Formula & Case & Theory & Remark & Result \\
\hline
the aqueous cleavage of the Mo-O bond of MoO2(OH)-OMoO2OH (a cluster model of MoO3) by two HF & 3 further explicit waters, etchant at 1 mol/L, its parts already together, a path on which the metal first binds the new group & ωB97M-V/SMD//B3LYP-D4 & this method missed its lab check; the change with temperature is unreliable; a lower path may exist; the metal has fewer neighbors than in many solids, so may react far more easily than its film; the metal may hold too few waters; ωB97M-V's barriers on metals are below measured ones; forms with a further bridge, which can be much lower, were left out & effective activation Gibbs energy at 80 °C (maximum rise above the lowest preceding minimum, reactants included) 29.7 kJ/mol; base-10 logarithm of the per-bond Eyring rate in s⁻¹ at 80 °C and a pre-associated etchant concentration of 1 mol L⁻¹ 8.5 \\
H$_{3}$PO$_{4}$-assisted hydrolysis of the Ge–Si bond in the SiGe cluster model GeH$_{3}$-SiH$_{3}$ in aqueous solution & 3 further explicit waters, etchant at 1 mol/L, direct path with no adduct & ωB97M-V/SMD//B3LYP-D4 & this method missed its lab check; the change with temperature is unreliable; ωB97M-V's barriers for Ge and SiGe are far above those from measured etch rates & effective activation Gibbs energy at 80 °C (maximum rise above the lowest preceding minimum, reactants included) 203.2 kJ/mol; base-10 logarithm of the per-bond Eyring rate in s⁻¹ at 80 °C and an etchant concentration of 1 mol L⁻¹ -17.2; effective activation Gibbs energy at 160 °C (maximum rise above the lowest preceding minimum, reactants included) 216.5 kJ/mol; base-10 logarithm of the per-bond Eyring rate in s⁻¹ at 160 °C and an etchant concentration of 1 mol L⁻¹ -13.2 \\